Simulation summary

crystal & symmetry & system & method & remark & substitution energy E$_{sub}$ [eV] \\
\hline
Ag3Cu3AlSn & Pm & Pd substituting for Cu (site 1 of 3), 1 in 12 & PET-OMAD-S (machine-learned potential) & - & -0.94 \\
GaAl2N3 & Cmc21 & Hg substituting for Ga, 1 in 4 & vdW-DF-C09 & doubtful: it includes the strain energy of another functional's geometry & 4.70 \\
ScInO$_{3}$ & R32 & Hg-on-In substitution, 1 of 8 replaced & MACE-MPA-0 (machine-learned potential) & - & 3.87 \\
Pb$_{3}$S$_{2}$Se & P$\bar{3}$m1 & As-on-S substitution, 1 of 8 replaced & DFT (PBEsol) & doubtful & 1.50 \\